Calculated properties

r2SCAN-D4//PBE0-D3(BJ) gives the gas-phase reaction TeH(vinyl) → TeH2 + C2H2 (remark: not checked against measurements) a ΔH‡_298K for a single step of 237.0 kJ/mol. ωB97M-V//ωB97X-D3(BJ) gives the gas-phase reaction MoO2Br2 + cyclo[OSiH2OSiH2] → MoO2(OSiH2OSiH2Br)Br (second reactant: a molecular model of a siloxane ring of two Si; surface modeled: silica) (remark: not checked against measurements) a ΔH‡ (298 K, singlet path, vs. separated reactants) of -6.6 kJ/mol. r2SCAN-D4//ωB97X-D3(BJ) (ωB97X-V for some structures) predicts that the gas-phase silylation WOCl4 + SiH4 → WO(SiH3)Cl3 + HCl (remark: not checked against measurements) has a ΔH‡ (298 K, singlet path, vs. separated reactants) of 120.8 kJ/mol. PBE0-D3(BJ)//ωB97X-D3(BJ) predicts that the gas-phase reaction CoCp2 + Si(OH)(NH2)3 → Co(OSi(NH2)3)Cp + CpH (second reactant: a molecular model of a silanol on nitride; surface modeled: silicon nitride) (remark: not checked against measurements; another of the model's groups binds in the highest saddle, which may lie too low; part of the path wasn't followed, so the barrier may be higher) has an activation enthalpy at 298 K relative to the separated reactants on the doublet surface of 80.3 kJ/mol. PBE0-D3(BJ)//ωB97X-D3(BJ) (ωB97X-V for some structures) gives the gas-phase reaction MoOF4 + Si(CH3)(OSiH3)3 → MoO(CH3)F3 + SiF(OSiH3)3 (second reactant: a molecular model of a methyl; surface modeled: a low-k organosilicate) (remark: not checked against measurements; another of the model's groups binds in the highest saddle, which may lie too low) a ΔH‡ (298 K, singlet path, vs. separated reactants) of 152.0 kJ/mol. ωB97M(2)//PBE0-D3(BJ) gives the gas-phase reaction Ga(nPr)3 → GaH(nPr)2 + propene (remark: the same calculation in ωB97M-V missed its lab check) a ΔH‡_298K for a single step of 136.1 kJ/mol. ωB97M-V//ωB97X-D3(BJ) predicts that the gas-phase reaction Hf(CH3O)(MeCp)2(CH3) + cyclo[OSiH2OSiH2] → Hf(OSiH2OSiH2CH3)(CH3O)(MeCp)2 (second reactant: a molecular model of a siloxane ring of two Si; surface modeled: silica) (remark: not checked against measurements) has a ΔH‡ (298 K, singlet path, vs. separated reactants) of 19.2 kJ/mol. CCSD(T)//PBE0-D3(BJ) predicts that the gas-phase reaction AlH2(OiPr) → AlH3 + Me2CO (remark: not checked against measurements; the saddle lies below the separated products) has a ΔH‡_298K for a single step of 136.3 kJ/mol. ωB97M-V//ωB97X-D3(BJ) predicts that the addition channel of the gas-phase WOCl₄ + H₂O reaction leading to W(OH)₂Cl₄ (remark: not checked against measurements) has a ΔH‡ (298 K, singlet path, vs. separated reactants) of 89.6 kJ/mol. CCSD(T)//PBE0-D3(BJ) gives the gas-phase reaction TeH(OtBu) → Te + tBuOH (remark: not checked against measurements; the products need a change of spin) a ΔH‡_298K for a single step of 153.6 kJ/mol. ωB97M(2)//PBE0-D3(BJ) gives the gas-phase reaction PF3 + H2O → PF2(OH) + HF (remark: not checked against measurements; the barrier from the reactants' complex may be much higher) an enthalpy of activation at 298 K (one step, relative to separated reactants) of 139.1 kJ/mol. ωB97M-V//PBE0-D3(BJ) gives the gas-phase reaction Si(NMe2)3(StBu) → Si(NMe2)3(SH) + Me2C=CH2 (remark: not checked against measurements) a ΔH‡_298K for a single step of 222.8 kJ/mol, a one-step activation free energy at 298 K and 1 bar of 216 kJ/mol, a one-step activation free energy at 500 K and 1 bar of 213 kJ/mol and a one-step activation free energy at 700 K and 1 bar of 211 kJ/mol.